LiScTe<sub>2</sub>(0001) slab (#164) / DFT-r2SCAN / surface energy: 0.36 J/m²
CsMo3Te3 (P63/m), (21-30) surface / r²SCAN+rVV10 / work function: 3.45 eV
Y<sub>6</sub>UO<sub>12</sub> (#148) / r²SCAN+rVV10 / net moment: 0.00 μB per atom
ScInSe<sub>3</sub> (#160) / r²SCAN+rVV10 / volume: 26.4 Å³ per atom
NiMn2N2 (I4/mmm), (001) surface / DFT-r2SCAN (remark: on (001), next to Mn) / barrier to splitting adsorbed H2O in r2SCAN: 2.05 eV / barrier to splitting gaseous H2O in r2SCAN: 1.68 eV / energy of H2O's fragments side by side in r2SCAN: 1.10 eV / transition-state energy for splitting H2O in r2SCAN: 1.677 eV
Na<sub>2</sub>CN<sub>2</sub> (#12) / DFT-r2SCAN / energy of formation: -0.58 eV per atom
Ta<sub>4</sub>N<sub>5</sub> (#87) / r²SCAN+rVV10 / shear modulus: 187 GPa / Young's modulus: 468 GPa
Ti5Sn5O14 (P1) / DFT-PBEsol / volume: 13.7 Å³ per atom